r2SCAN run on GaLaRb2O4 (space group I-4, #82) finished: minimum Ga–O interatomic distance = 1.86 Å, minimum La–O interatomic distance = 2.27 Å, minimum Rb–O interatomic distance = 2.81 Å